Simulation summary

Compound  Symmetry  System  Method  Remark  Isotropic ⁸⁹Y hyperfine coupling a [MHz]  Axial ⁸⁹Y hyperfine coupling b (A∥ = a + 2b) [MHz]
cubic Y2O3  Ia-3  vacancy of O next to a vacancy of Y, charge 0, spin 1/2, on the Y site with 6 O at a mean 2.28 Å, about C1 symmetry, nucleus: Y with 6 O at 2.19 to 2.32 Å, 2.28 Å from the atom with the most spin  r2SCAN on HSE06 geometries  this charge is never the stable one; the isotropic part lacks core polarization  8.02  0.20